DFT results

HSE06 predicts that the C vacancy near the interface of a SiO₂ layer on 4H-SiC(11̄00) (0.2 Å into the 4H-SiC from interface 1, at a site bonded to 1 O + 3 Si) (remark: one site in one model; one charge is only metastable; the defect moves or rebonds away from this site; its rebonding leaves an atom further out short of a bond; this method missed its lab check) has an E(+2/+1) − EV in terms of the 4H-SiC valence band edge of -0.27 eV, a +2/+1 charge-transition level with respect to the 4H-SiC CBM, positive below it of 3.40 eV, a thermodynamic transition level ε(+2/+1) relative to the valence band maximum of amorphous SiO₂ of 1.88 eV, a conduction band minimum of amorphous SiO₂ minus the (+2/+1) charge transition level of 5.59 eV, an E(0/-1) − EV in terms of the 4H-SiC valence band edge of 3.81 eV and a 0/-1 charge-transition level with respect to the 4H-SiC CBM, positive below it of -0.67 eV.